| Crystal | System | Theory | m_loc (solute) [μB] | Difference in total spin moment between the defective and perfect supercells, M(defect) − M(perfect) [μB] |
|---|---|---|---|---|
| Ni | Rh_Ni center | PBEsol | 0.6 | 0.2 |